## trigonal La₃Pb₂Ga (space group P3̄m1, No. 164)
DFT-PBEsol results
lowest optical phonon frequency at Γ (imaginary shown as negative): 39.85 1/cm

## monoclinic CaZn₂PCl₃ (space group Pm, No. 6), lattice fixed to that of CaZn₂PBr₃
DFT-r2SCAN results
lowest optical phonon frequency at Γ (imaginary shown as negative): 35.67 1/cm

## WMo3C4 (space group Pmm2)
DFT-PBEsol results
lowest optical phonon frequency at Γ (imaginary shown as negative): 199.6 1/cm
λ: 0.169
electron MFP at 300 K: 23.05 nm

## ReB2-type ruthenium diboride (space group P6₃/mmc, No. 194), uniaxially strained by +2% along [0001]
PET-OMAD-S (machine-learned potential) results
lowest optical phonon frequency at Γ (imaginary shown as negative): 180.2 1/cm

## trigonal Mg₃Hg₃Se₄Te₂ (space group P3m1, No. 156)
DFT-r2SCAN results
lowest optical phonon frequency at Γ (imaginary shown as negative): 15.36 1/cm

## BePbSn2Te4 (space group P2/m)
DFT-PBEsol results
lowest optical phonon frequency at Γ (imaginary shown as negative): -198.6 1/cm

## Ca3CdO4 (space group Pmmm)
DFT-r2SCAN results
lowest optical phonon frequency at Γ (imaginary shown as negative): 110.5 1/cm
average ε∞: 3.930
n_avg (long-wavelength limit, mean over directions): 1.982

## tetragonal ZrCuAl₂ (space group P4/mmm, No. 123)
DFT (LDA) results
lowest optical phonon frequency at Γ (imaginary shown as negative): 112.8 1/cm

## Ti2In (space group P63/mmc)
MACE-MPA-0 (machine-learned potential) results
lowest optical phonon frequency at Γ (imaginary shown as negative): 50.38 1/cm

## NaLa2C3O9F (space group P-6m2)
DFT-PBEsol results
lowest optical phonon frequency at Γ (imaginary shown as negative): 68.09 1/cm
average ε∞: 3.204
n_avg (long-wavelength limit, mean over directions): 1.790
birefringence n∥ − n⊥ relative to the optic axis: -0.204

## cubic Fe₂GaGe (space group Fm3̄m, No. 225)
DFT-HSE06 results
lowest optical phonon frequency at Γ (imaginary shown as negative): 236.2 1/cm

## tetragonal La₂CaAl (space group P4mm, No. 99)
DFT-HSE06 results
lowest optical phonon frequency at Γ (imaginary shown as negative): 64.93 1/cm

## tetragonal In₂GaAsSb₂ (space group I4̄m2, No. 119)
DFT (LDA) results
lowest optical phonon frequency at Γ (imaginary shown as negative): 44.41 1/cm

## rhombohedral BAl₄AsSb₄ (space group R3m, No. 160)
DFT-r2SCAN results
lowest optical phonon frequency at Γ (imaginary shown as negative): 40.11 1/cm

## Y3Ru2Ni (space group P4/mmm), +1% biaxial strain in the (110) plane
DFT-PBEsol results
lowest optical phonon frequency at Γ (imaginary shown as negative): 64.72 1/cm

## orthorhombic Rb₂Cu₂HfS₄ (space group C222, No. 21), +3% uniaxial deformation along [001], cell otherwise fixed
DFT-r2SCAN results
lowest optical phonon frequency at Γ (imaginary shown as negative): 48.82 1/cm